Computed values

Q: What does r2SCAN + Boltzmann transport with a constant mean free path give for LuAg2 intermetallic [I4/mmm] (r2SCAN structure) (remark: this method missed its lab check)?
A: The 295 K Hall concentration (unsigned, from the mean Hall coefficient) is 6.27 ×10²² cm⁻³ and the Hall mobility per nanometre of carrier mean free path (T = 295 K) is 0.619 cm²/(V s).

Q: What does DFT-HSE06 give for the Vac_O–N_O pair in beta-gallium(III) oxide [C2/m] (in its lowest form at each charge) (remark: not checked against measurements)?
A: The min eig(Pij), elastic dipole tensor, q = -1, EF − E_VBM = 0 (positive for expansion) is -6.6 eV, the intermediate principal component of the defect elastic dipole in charge state -1, Fermi energy at the valence-band maximum, positive for a defect that expands the host is 2.2 eV and the elastic dipole tensor, max. principal value (q = -1, EF at VBM, > 0 for expansion) is 5.6 eV.

Q: What does r2SCAN-D4//ωB97X-D3(BJ) give for e + TiCl3(OCH2CF3) → OCH2CF3 + TiCl3+ + 2e (dissociative ionization, gas phase) (remark: not checked against measurements)?
A: The thermodynamic energy threshold E_thr at 0 K is 12.80 eV.

Q: What does optB88-vdW//PBE0-D3(BJ) give for the gas-phase reaction Al(CH2CHCH2)Cl2 → Al(CH2CHCH)Cl + HCl (remark: the same calculation in ωB97M-V missed its lab check on main-group barriers; the saddle lies below the separated products)?
A: The ΔH‡_298 (single step) is 211.0 kJ mol⁻¹.